crystal; case; method; remark; result
the gas-phase dissociative ionization e⁻ + SiHCl2I → SiHClI + Cl⁺ + 2 e⁻; -; PBE0-D3(BJ)//ωB97X-D3(BJ); not checked against measurements; thermochemical threshold energy at 0 K 17.46 eV
gas-phase reaction e + ZrCl4(C2H4) → C2H4⁺ + ZrCl4 + 2e; -; PBE0-D3(BJ)//ωB97X-D3(BJ); not checked against measurements; thermochemical threshold energy at 0 K 10.43 eV
rutile TiO2; (111) film clamped to the lattice of RhO2, space group C2/m, the ideal rutile cell's axes a ≤ b, single domain at 0 K and fixed strain; PBEsol; "the same calculation in r2SCAN+rVV10 missed its lab check; a very soft mode makes the permittivity uncertain normal to the film; its symmetry isn't settled; undoped rutile TiO2 comes out much too soft"; "lowest principal static permittivity 86.8; middle principal static permittivity 191; lower bound on the highest principal static permittivity 520"
the gas-phase ion-pair formation e⁻ + HfCl3(OSiMe3) → HfCl3⁻ + OSiMe3⁺ (rearranged) + e⁻; -; ωB97M-V//ωB97X-D3(BJ); not checked against measurements; thermochemical threshold energy at 0 K 10.80 eV
initially bare MgO(100), after adsorbing 8.5 HCl per nm²; 1.41 nm² cell; HSE06//r2SCAN+rVV10; a rebuilt layer, which a real surface needn't reach; shift of the vacuum level from the unmodified surface (against the potential deep in the slab) 2.30 eV
wurtzite GaN with Be on 12.5% of the cation sites and Hf on 12.5% of the cation sites; stress-free, one quasi-random Ga36Be6Hf6N48 cell; r2SCAN+rVV10; -; "volume per cation site 22.56 Å³; c/a ratio 1.597; mean internal parameter u 0.3818"
Cu dopant at the coincidence-matched Ru(0001)–Ti(0001) heterointerface; most stable site, one solute atom per 1.01 nm², matched at 16:13 surface cells, rotated by 13.9°, Ti strained by 2.2% and 2.2%; r2SCAN; an idealized interface, with no sites tried inside the Ti; "shortest Cu-Ti distance from the solute 2.39 Å; shortest Cu-Ru distance from the solute 2.52 Å; Hirshfeld magnetic moment of the Cu solute 0.00 μB; Voronoi volume of the Cu solute 13.5 Å³"
gaseous Sn(nBu)Cl2; name: butyldichlorotin; ωB97X-D3(BJ); -; "Hirshfeld charge on the Sn atom 0.44 e; Hirshfeld charge on the butyl ligand 0.00 e; Hirshfeld charge on each Cl atom -0.22 e; Hirshfeld spin population on the Sn atom 0.60; Hirshfeld spin population on the butyl ligand 0.22; Hirshfeld spin population on each Cl atom 0.08"
clean (111) facet of Cu; "bis(ethylcyclopentadienyl)ruthenium adsorbed on a full inhibitor layer of 2,2,6,6-tetramethyl-3,5-heptanedione (enol) (bound by Hthd → C11H19O2* + ½ H2; 1.3 per nm²), less one molecule per cell,, 1.48 nm² cell"; transition-state theory on r2SCAN+rVV10; "not checked against measurements; the inhibitors move aside, over an unknown barrier; with estimated vibrations"; "Arrhenius activation energy of molecular desorption (250 °C) 1.07 eV; log10 of the prefactor of molecular desorption in s⁻¹ (250 °C) 18.2; log10 of the rate constant of molecular desorption in s⁻¹ (150 °C) 5.5; log10 of the rate constant of molecular desorption in s⁻¹ (250 °C) 8.0; log10 of the rate constant of molecular desorption in s⁻¹ (350 °C) 9.6"
uncoated TiN(100) substrate; ordered monolayer of the amine C8H19N (R-NH2 → RNH2*, R = octyl), 3.74 molecules per nm², 1 per cell; r2SCAN+rVV10 on rev-vdW-DF2 geometries; not checked against measurements; "reaction energy per molecule (from the uncoated surface and the gas, negative if favourable) -1.59 eV; work function of the uncoated surface 2.79 eV"
vacuum-separated Hf0.5Zr0.5O2 (100) slab containing 6 cation planes and constructed from the nonpolar orthorhombic structure (space group Pbcn); indexed on a 4.9 × 5.7 × 5.2 Å cell, Hf and Zr in alternate planes, in-plane lattice relaxed, with areas as cut, bare; r2SCAN+rVV10; "not checked against measurements; the k-mesh can miss a band edge"; electron affinity (from the bulk band edge, mean of both faces) 2.96 eV
gas-phase reaction Ag(thd) → Ag + thd; thd: 2,2,6,6-tetramethyl-3,5-heptanedionato; PBE0-D3(BJ); not checked against measurements; "bond dissociation enthalpy at 298 K 223.9 kJ/mol; reaction entropy at 298 K and 1 bar 157 J/(mol K)"
solid Fe(C8H7F3NOS)2(OtBu) (C8H7F3NOS has SMILES Cc1nc(C=C([O-])C(F)(F)F)sc1C); molecular crystal, space group P-1, 2 formula units per primitive cell; r2SCAN-D4//rev-vdW-DF2; the same calculation in rev-vdW-DF2 missed its lab check on differences between like compounds; "static sublimation energy (no vibrations) 168.3 kJ/mol; sublimation enthalpy at 298 K (estimated as the static energy minus 2RT) 163.3 kJ/mol; D4 dispersion part of the static sublimation energy 105.8 kJ/mol"
metathesis reaction CrO2Cl2 + Al(CH3)3 → CrO2(CH3)Cl + Al(CH3)2Cl in the gas phase; -; ωB97X-D3(BJ); -; "Cr-Cl distance (reacting bond in the first reactant) 2.11 Å; Cr-Cl Mayer bond order (reacting bond in the first reactant) 1.05; Hirshfeld charge on the Cr in the first reactant 0.70 e; Al-C distance (reacting bond in the second reactant) 1.96 Å; Al-C Mayer bond order (reacting bond in the second reactant) 1.05; Hirshfeld charge on the Al in the second reactant 0.59 e"
clean Ag(111) single-crystal surface; ordered monolayer of the phosphonic acid C12H27O3P (R-PO(OH)2 → RPO3H* + ½ H2, R = dodecyl), 4.63 molecules per nm², 1 per cell; r2SCAN+rVV10 on rev-vdW-DF2 geometries; not checked against measurements; "reaction energy per molecule (from the uncoated surface and the gas, negative if favourable) -2.29 eV; work function of the uncoated surface 4.53 eV"
amorphous InGaZnO4 of low density (5.24 g/cm³); "Ga atom (neighbours O at 1.85, 1.85, 1.86 and 1.93 Å; nearest metal Ga at 3.02 Å; 2.45 Å from the defect) at interstitial H (charge +1; as a hydroxyl; nearest metals Ga at 2.5 Å, Zn at 2.7 Å, In at 2.9 Å, Ga at 3.0 Å and In at 3.0 Å)"; r2SCAN; "not checked against measurements; a learned potential made the glass; without the cell's charged background, about 0.2 eV higher per unit of positive charge; with the core hole its sign may differ"; "initial-state Ga 1s binding-energy shift (relative to its element's mean in the defect-free film) 0.56 eV; initial-state Ga 1s binding-energy shift (relative to the same atom without the defect) 0.52 eV"